* amorphous InGaZnO4 quenched at 270 K/ps, Zn atom (bonded to 4 O at 1.85 to 2.09 Å), defect-free quenched configuration #2: HSE06 on r²SCAN geometries (remark: such values missed their lab check; a learned potential made the glass) nuclear quadrupole coupling constant C_Q of ⁶⁷Zn -40.4 MHz
* α-cristobalite SiO2(101) with 4.9 single Si-OH groups per nm², reaction O-Si(nPr)(OMe)2* + H2O → O-Si(nPr)(OH)(OMe)* + MeOH (co-reactant's ligand exchange; following O-H* + Si(nPr)(OMe)3 → O-Si(nPr)(OMe)2* + MeOH; the grafted Si is bonded to one O of the surface), lateral cell area of 1.63 nm²: transition-state theory on ωB97M-V//r²SCAN+rVV10 with a CCSD(T) cluster correction (remark: r2SCAN+rVV10 missed its lab check on barriers; a higher saddle may lie on the way) lg(r/s⁻¹) per free surface site, gas → TS, 1 Torr, 100 °C -10.7, lg(r/s⁻¹) per free surface site, gas → TS, 1 Torr, 200 °C -8.3, lg(r/s⁻¹) per free surface site, gas → TS, 1 Torr, 300 °C -6.8, lg(r/s⁻¹) per free surface site, gas → TS, 1 Torr, 400 °C -5.7, log10(k/s⁻¹) from the adsorbed state at 100 °C -7.4, log10(k/s⁻¹) from the adsorbed state at 200 °C -3.4